First-principles data

When the silicon–argon neutral-atom pair in isolation (different orbitals for different spins, lowest state found) is calculated with scalar-relativistic r2SCAN, the number of excess majority-spin electrons at a distance of 0.15 Å is 0.00, the number of excess majority-spin electrons at a distance of 0.2 Å is 0.00, the number of excess majority-spin electrons at a distance of 0.25 Å is 0.00, the number of excess majority-spin electrons at a distance of 0.3 Å is 0.00, the number of excess majority-spin electrons at a distance of 0.35 Å is 0.00 and the number of excess majority-spin electrons at a distance of 0.4 Å is 2.